formula, system, functional, remark, apparent activation energy relative to the gas-phase reactant [eV], "ΔEa,app (covered − clean), with gas-phase reference states [eV]"
reaction Mo(CH2CHCH2)Cp(CO)2* → Mo(CH2CHCH2)(CO)2* + (Cp)* on Mo(321) precovered with 1.8 CH2CHCH2 per nm², 1.67 nm² cell, r2SCAN+rVV10//rev-vdW-DF2, "the same calculation in rev-vdW-DF2 missed its lab check on clean surfaces' barriers; the layer rearranges into a higher form than its reference, and a lower one may exist; the search may have missed a lower arrangement of the layer", -5.16, 0.60